{"formula": "L21 AlNi2Hf", "case": "zirconium substituting for hafnium, 1 out of 8", "xc": "DFT-HSE06", "substitution energy [eV]": 0.05}
{"formula": "Sn2TiS2Se4", "sg": "P-3m1, #164", "case": "phosphorus substituting for selenium (next to 3 Ti), 1 out of 16", "xc": "rVV10", "remark": "doubtful", "substitution energy [eV]": 1.37}
{"formula": "wadsleyite (Mg2SiO4)", "sg": "Imma, #74", "case": "platinum substituting for silicon, 1 out of 8", "xc": "DFT-r2SCAN", "substitution energy [eV]": 10.71}
{"formula": "BiSn2Ag", "sg": "P2_1/m, #11", "case": "indium substituting for tin, 1 out of 12", "xc": "DFT-HSE06", "substitution energy [eV]": -0.11}